Calculations on Hf5N6Y in #12 with r2SCAN yield a mass density of 12.32 g cm⁻³, a ΔE vs. competing phases of 43 meV per atom, a cohesive energy of 7.34 eV per atom and a DOS at EF of 0.27 per eV per atom.